Computed values

Cu2C3S3 (P-1), (111) surface; r2SCAN; work function 5.13 eV
hexagonal AlBe<sub>3</sub>Ta<sub>2</sub> (P6<sub>3</sub>/mmc); r2SCAN; bulk modulus 174 GPa
Y3PTe3 (P21/m); r2SCAN+rVV10; energy of formation -1.68 eV per atom
cubic InCo<sub>6</sub>Sc<sub>12</sub> (Im-3); r2SCAN; elongation of the equilibrium shape 1; flatness of the equilibrium shape 1; mean surface energy of the equilibrium shape 1.50 J/m²; formation energy of a 5 nm particle -0.002 eV per atom; sphericity of the equilibrium shape 0.99; share of the equilibrium shape on {100} 14.4 %
orthorhombic Al<sub>2</sub>FeMn (012) (Pmmm); r2SCAN; surface energy 1.84 J/m²
orthorhombic Nb<sub>3</sub>Sc<sub>2</sub>Si<sub>3</sub> (Amm2); r2SCAN+rVV10; calculated band gap 0.00 eV
Sr2AuBi (Fm-3m); Slack's formula on r2SCAN+rVV10's elastic constants; lattice thermal conductivity at 300 K by Slack's formula 4.8 W/(m K)
orthorhombic Pd<sub>2</sub>Se (211) (Pnma); r2SCAN+rVV10; work function 5.14 eV